beta-Si3N4 in P63/m, C on Si's site next to a vacancy of N, on the N site with 3 Si neighbours at a mean 1.74 Å, net spin 0 μB at charge -1 and 1 μB at charge -2, in a metastable form at charge -2 by r2SCAN + one-dimensional multiphonon theory with HSE06 coupling (remark: such values missed their lab check badly, and real capture can be far faster) → direct multiphonon capture cross-section at 300 K (electron capture at charge -1) 2.1e-19 cm²
wurtzite ZnO, substitutional rhenium impurity at the zinc site, net spin 2 μB at charge +3 and 3 μB at charge +2 by r2SCAN + one-dimensional multiphonon theory with HSE06 coupling (remark: from an extrapolated curve; such values missed their lab check badly, and real capture can be far faster) → direct multiphonon capture cross-section at 300 K (electron capture at charge +3) 7.9e-16 cm²
alpha-Al₂O₃, nitrogen interstitial, net spin 0 μB at charge +3 and 1 μB at charge +2 by HSE06 + one-dimensional multiphonon theory (remark: the same atoms are lower as another defect; the carrier changes its orbital on the way; the repulsion is overstated; depends on where the coupling is taken; such values missed their lab check badly, and real capture can be far faster) → direct multiphonon capture cross-section at 300 K (hole capture at charge +2) 3.9e-23 cm², direct multiphonon capture cross-section at 450 K (hole capture at charge +2) 9.2e-22 cm², direct multiphonon capture coefficient at 300 K (hole capture at charge +2) 3.1e-16 cm³/s, activation energy of the capture cross-section near 300 K (hole capture at charge +2) 0.21 eV
α-quartz GeO₂, missing oxygen atom, net spin 1 μB at charge +1 and 0 μB at charge 0, in a metastable form at charge +1 by HSE06 + one-dimensional multiphonon theory (remark: one charge is never the lowest (negative U); such values missed their lab check badly, and real capture can be far faster) → direct multiphonon capture cross-section at 300 K (hole capture at charge 0) 3.1e-15 cm², direct multiphonon capture cross-section at 150 K (hole capture at charge 0) 4.7e-15 cm², direct multiphonon capture cross-section at 450 K (hole capture at charge 0) 2.3e-15 cm², direct multiphonon capture coefficient at 300 K (hole capture at charge 0) 1.1e-08 cm³/s, activation energy of the capture cross-section near 300 K (hole capture at charge 0) -0.02 eV
diamond cubic Si in Fd3̄m, No. 227, bismuth substitutional adjacent to a platinum substitutional, net spin 1 μB at charge 0 and 0 μB at charge -1, in a metastable form at charge -1 by HSE06 + one-dimensional multiphonon theory (remark: the spin is unsure; from an extrapolated curve; other routes probably dominate; such values missed their lab check badly, and real capture can be far faster) → direct multiphonon capture cross-section at 300 K (electron capture at charge 0) 8.1e-17 cm², direct multiphonon capture cross-section at 150 K (electron capture at charge 0) 1.2e-17 cm², direct multiphonon capture cross-section at 450 K (electron capture at charge 0) 2.2e-16 cm², direct multiphonon capture coefficient at 300 K (electron capture at charge 0) 1.7e-09 cm³/s, activation energy of the capture cross-section near 300 K (electron capture at charge 0) 0.07 eV
wurtzite GaN in P63mc, Cd on Ga's site next to a vacancy of Ga, net spin 3 μB at charge -1 and 2 μB at charge -2 by HISS + one-dimensional multiphonon theory with HSE06 coupling (remark: the spin is unsure; the pair isn't bound at some charges; from an extrapolated curve; such values missed their lab check badly, and real capture can be far faster) → direct multiphonon capture cross-section at 300 K (electron capture at charge -1) 2e-24 cm²
zincblende ZnSe in F4̄3m, No. 216, antisite selenium on the zinc sublattice, net spin 0 μB at charge 0 and 1 μB at charge -1 by HSE06 + one-dimensional multiphonon theory (remark: one vibration describes it poorly; such values missed their lab check badly, and real capture can be far faster) → direct multiphonon capture cross-section at 300 K (electron capture at charge 0) 5.1e-16 cm², direct multiphonon capture cross-section at 150 K (electron capture at charge 0) 9.7e-17 cm², direct multiphonon capture cross-section at 450 K (electron capture at charge 0) 7.8e-16 cm², direct multiphonon capture coefficient at 300 K (electron capture at charge 0) 1.6e-08 cm³/s, activation energy of the capture cross-section near 300 K (electron capture at charge 0) 0.04 eV
monoclinic Ga₂O₃, substitutional lithium impurity at the gallium site adjacent to the hydrogen interstitial, on the Ga site with 4 O neighbours at a mean 1.84 Å, net spin 1 μB at charge 0 and 0 μB at charge -1 by r2SCAN + one-dimensional multiphonon theory with HSE06 coupling (remark: other routes probably dominate; such values missed their lab check badly, and real capture can be far faster) → direct multiphonon capture cross-section at 300 K (electron capture at charge 0) 7.2e-22 cm²
wurtzite AlN, substitutional potassium impurity at the aluminum site, net spin 0 μB at charge 0 and 1 μB at charge -1 by HSE06 + one-dimensional multiphonon theory (remark: the spin is unsure; may be a broken-symmetry spin state; the carrier changes its orbital on the way; from an extrapolated curve; other routes probably dominate; depends on where the coupling is taken; such values missed their lab check badly, and real capture can be far faster) → direct multiphonon capture cross-section at 300 K (hole capture at charge -1) 7.5e-16 cm², direct multiphonon capture cross-section at 150 K (hole capture at charge -1) 8.1e-16 cm², direct multiphonon capture cross-section at 450 K (hole capture at charge -1) 9.9e-16 cm², direct multiphonon capture coefficient at 300 K (hole capture at charge -1) 7e-09 cm³/s, activation energy of the capture cross-section near 300 K (hole capture at charge -1) 0.01 eV
bixbyite In2O3 in Ia-3, Ir on In's site, on the In site with 6 O neighbours at a mean 2.18 Å, net spin 2 μB at charge +2 and 1 μB at charge +1 by HSE06 + one-dimensional multiphonon theory (remark: the host also self-traps holes; from an extrapolated curve; the repulsion is overstated; depends on where the coupling is taken; such values missed their lab check badly, and real capture can be far faster) → direct multiphonon capture cross-section at 300 K (hole capture at charge +1) 3e-21 cm², direct multiphonon capture cross-section at 150 K (hole capture at charge +1) 4.4e-23 cm², direct multiphonon capture cross-section at 450 K (hole capture at charge +1) 2.6e-20 cm², direct multiphonon capture coefficient at 300 K (hole capture at charge +1) 1.5e-14 cm³/s, activation energy of the capture cross-section near 300 K (hole capture at charge +1) 0.15 eV
4H-SiC, substitutional magnesium impurity at the silicon site adjacent to a substitutional titanium impurity at the silicon site, on the quasi-cubic site of Si and the quasi-cubic site of Si, net spin 2 μB at charge 0 and 1 μB at charge -1 by HISS + one-dimensional multiphonon theory with HSE06 coupling (remark: the spin is unsure; from an extrapolated curve; near or past the s-wave limit, so it only shows fast capture; depends on where the coupling is taken; such values missed their lab check badly, and real capture can be far faster) → direct multiphonon capture cross-section at 300 K (hole capture at charge -1) 2e-14 cm²
alpha-quartz SiO2 in P3221, F on O's site next to Hf on Si's site, net spin 0 μB at charge +1 and 1 μB at charge 0, in a metastable form at charge +1 by HSE06 + one-dimensional multiphonon theory (remark: it has rearranged away from the named sites; one charge is never the lowest (negative U); the carrier changes its orbital on the way; one vibration describes it poorly; such values missed their lab check badly, and real capture can be far faster) → direct multiphonon capture cross-section at 300 K (hole capture at charge 0) 9.8e-21 cm², direct multiphonon capture cross-section at 150 K (hole capture at charge 0) 1.8e-21 cm², direct multiphonon capture cross-section at 450 K (hole capture at charge 0) 4.8e-20 cm², direct multiphonon capture coefficient at 300 K (hole capture at charge 0) 5.6e-14 cm³/s, activation energy of the capture cross-section near 300 K (hole capture at charge 0) 0.09 eV
3C-GaP, interstitial gallium, net spin 1 μB at charge +2 and 0 μB at charge +1, in a metastable form at charge +1 by DD-r2SCAN + one-dimensional multiphonon theory with HSE06 coupling (remark: other routes probably dominate; such values missed their lab check badly, and real capture can be far faster) → direct multiphonon capture cross-section at 300 K (hole capture at charge +1) 4e-24 cm²
Hf1 O4 Zr1 in Pc, No. 7, missing oxygen atom adjacent to the hydrogen interstitial, on the O site with 2 Hf + 1 Zr neighbours at a mean 2.11 Å, net spin 1 μB at charge +2 and 0 μB at charge +1, in a metastable form at charge +1 by DD-r2SCAN + one-dimensional multiphonon theory with HSE06 coupling (remark: one charge is never the lowest (negative U); the pair isn't bound at some charges; from an extrapolated curve; other routes probably dominate; such values missed their lab check badly, and real capture can be far faster) → direct multiphonon capture cross-section at 300 K (electron capture at charge +2) 4.6e-16 cm²
B1 MgO, substitutional copper impurity at the magnesium site, net spin 1 μB at charge 0 and 0 μB at charge -1 by HSE06 + one-dimensional multiphonon theory (remark: such values missed their lab check badly, and real capture can be far faster) → direct multiphonon capture cross-section at 300 K (electron capture at charge 0) 8.2e-18 cm², direct multiphonon capture cross-section at 150 K (electron capture at charge 0) 6.9e-18 cm², direct multiphonon capture cross-section at 450 K (electron capture at charge 0) 1.4e-17 cm², direct multiphonon capture coefficient at 300 K (electron capture at charge 0) 1.6e-10 cm³/s, activation energy of the capture cross-section near 300 K (electron capture at charge 0) 0.03 eV
c-BN, substitutional chromium impurity at the boron site, net spin 2 μB at charge +1 and 3 μB at charge 0 by HISS + one-dimensional multiphonon theory with HSE06 coupling (remark: the carrier changes its orbital on the way; other routes probably dominate; such values missed their lab check badly, and real capture can be far faster) → direct multiphonon capture cross-section at 300 K (hole capture at charge 0) 2.6e-24 cm²
rutile (TiO₂), substitutional vanadium impurity at the titanium site, net spin 0 μB at charge +1 and 1 μB at charge 0 by HSE06 + one-dimensional multiphonon theory (remark: depends on the cell's size; from an extrapolated curve; other routes probably dominate; such values missed their lab check badly, and real capture can be far faster) → direct multiphonon capture cross-section at 300 K (electron capture at charge +1) 2.2e-16 cm², direct multiphonon capture cross-section at 150 K (electron capture at charge +1) 2.8e-16 cm², direct multiphonon capture cross-section at 450 K (electron capture at charge +1) 1.9e-16 cm², direct multiphonon capture coefficient at 300 K (electron capture at charge +1) 2.7e-09 cm³/s, activation energy of the capture cross-section near 300 K (electron capture at charge +1) -0.01 eV
monoclinic HfO₂, substitutional yttrium impurity at the hafnium site adjacent to a missing oxygen atom, on the O site with 3 Hf neighbours at a mean 2.08 Å, net spin 0 μB at charge +1 and 1 μB at charge 0, in a metastable form at charge 0 by HSE06 + one-dimensional multiphonon theory (remark: from an extrapolated curve; near or past the s-wave limit, so it only shows fast capture; such values missed their lab check badly, and real capture can be far faster) → direct multiphonon capture cross-section at 300 K (electron capture at charge +1) 2e-14 cm², direct multiphonon capture cross-section at 150 K (electron capture at charge +1) 2.7e-14 cm², direct multiphonon capture cross-section at 450 K (electron capture at charge +1) 1.8e-14 cm², direct multiphonon capture coefficient at 300 K (electron capture at charge +1) 1.9e-07 cm³/s, activation energy of the capture cross-section near 300 K (electron capture at charge +1) -0.01 eV
monoclinic Ga1 In1 O4 Zn1 in P2/m, No. 10, substitutional magnesium impurity at the zinc site adjacent to a substitutional nitrogen impurity at the oxygen site, with its cations ordered, on the O site with 2 Ga + 2 Zn neighbours at a mean 2.03 Å, net spin 1 μB at charge +2 and 0 μB at charge +1, in a metastable form at charge +2 by DD-r2SCAN + one-dimensional multiphonon theory with HSE06 coupling (remark: one charge is never the lowest (negative U); the pair isn't bound at some charges; from an extrapolated curve; such values missed their lab check badly, and real capture can be far faster) → direct multiphonon capture cross-section at 300 K (hole capture at charge +1) 5.1e-18 cm²
rutile SnO₂, substitutional silver impurity at the tin site, net spin 2 μB at charge -1 and 1 μB at charge -2 by HISS + one-dimensional multiphonon theory with HSE06 coupling (remark: depends on where the coupling is taken; such values missed their lab check badly, and real capture can be far faster) → direct multiphonon capture cross-section at 300 K (electron capture at charge -1) 1.6e-17 cm²
wurtzite BeO, missing oxygen atom, net spin 1 μB at charge +1 and 0 μB at charge 0 by HISS + one-dimensional multiphonon theory with HSE06 coupling (remark: such values missed their lab check badly, and real capture can be far faster) → direct multiphonon capture cross-section at 300 K (hole capture at charge 0) 2.6e-23 cm²
diamond (C), lithium substitutional, net spin 2 μB at charge +1 and 3 μB at charge 0 by HSE06 + one-dimensional multiphonon theory (remark: the spin is unsure; other routes probably dominate; depends on where the coupling is taken; such values missed their lab check badly, and real capture can be far faster) → direct multiphonon capture cross-section at 300 K (hole capture at charge 0) 1.7e-23 cm², direct multiphonon capture cross-section at 150 K (hole capture at charge 0) 1.2e-23 cm², direct multiphonon capture cross-section at 450 K (hole capture at charge 0) 3.8e-23 cm², direct multiphonon capture coefficient at 300 K (hole capture at charge 0) 2.5e-16 cm³/s, activation energy of the capture cross-section near 300 K (hole capture at charge 0) 0.04 eV
monoclinic ZrO₂ in P2₁/c, No. 14, substitutional strontium impurity at the zirconium site, net spin 1 μB at charge +1 and 0 μB at charge 0 by HISS + one-dimensional multiphonon theory with HSE06 coupling (remark: the same atoms are lower as another defect; the host also self-traps holes; near or past the s-wave limit, so it only shows fast capture; such values missed their lab check badly, and real capture can be far faster) → direct multiphonon capture cross-section at 300 K (hole capture at charge 0) 1.9e-14 cm²
A-type La₂O₃, substitutional germanium impurity at the lanthanum site, net spin 1 μB at charge -2 and 0 μB at charge -3 by DD-r2SCAN + one-dimensional multiphonon theory with HSE06 coupling (remark: one charge is never the lowest (negative U); it has rearranged away from the named sites; such values missed their lab check badly, and real capture can be far faster) → direct multiphonon capture cross-section at 300 K (electron capture at charge -2) 3e-18 cm²
c-BAs, hydrogen interstitial, net spin 1 μB at charge 0 and 0 μB at charge -1, in a metastable form at charge 0 by r2SCAN + one-dimensional multiphonon theory with HSE06 coupling (remark: such values missed their lab check badly, and real capture can be far faster) → direct multiphonon capture cross-section at 300 K (electron capture at charge 0) 8.9e-18 cm²
bixbyite Y₂O₃, substitutional antimony impurity at the yttrium site, on the Y site with 6 O neighbours at a mean 2.28 Å, net spin 0 μB at charge 0 and 1 μB at charge -1, in a metastable form at charge 0 by DD-r2SCAN + one-dimensional multiphonon theory with HSE06 coupling (remark: one charge is never the lowest (negative U); one vibration describes it poorly; such values missed their lab check badly, and real capture can be far faster) → direct multiphonon capture cross-section at 300 K (electron capture at charge 0) 1e-14 cm²
rhombohedral perovskite LaAlO₃, substitutional nickel impurity at the aluminum site, net spin 1 μB at charge 0 and 2 μB at charge -1 by HSE06 + one-dimensional multiphonon theory (remark: from an extrapolated curve; other routes probably dominate; such values missed their lab check badly, and real capture can be far faster) → direct multiphonon capture cross-section at 300 K (hole capture at charge -1) 3e-15 cm², direct multiphonon capture cross-section at 150 K (hole capture at charge -1) 4.9e-15 cm², direct multiphonon capture cross-section at 450 K (hole capture at charge -1) 2.3e-15 cm², direct multiphonon capture coefficient at 300 K (hole capture at charge -1) 2.1e-08 cm³/s, activation energy of the capture cross-section near 300 K (hole capture at charge -1) -0.02 eV